Computed values

We ran r2SCAN+rVV10 on the Mo(110)/w-Al0.67Sc0.33N(0001)/Mo(110) capacitor in short circuit (8 cation planes thick, ordered alloy with zigzag chains of the rarer cation, bcc Mo strained to fit the film, abrupt single-domain model, polarized from bottom to top, with one N vacancy in the layer of cation plane 3 from the bottom, one per 83 Å², neutral cell, planes counted from the interface that the polarization points away from) (remark: not checked against measurements) and found that its out-of-plane polar cation-anion offset in cation plane 7 is 0.53 Å and its out-of-plane polar cation-anion offset in cation plane 8 is 0.56 Å.